Calculated properties

InAlPSb (R3m), (11-20) surface, 10.7 Å film | PBEsol | surface energy per unit area 0.63 J m⁻²
CdHgTe2 (R3m) | PBE+D3(BJ) | atomic volume 35.0 Å³ per atom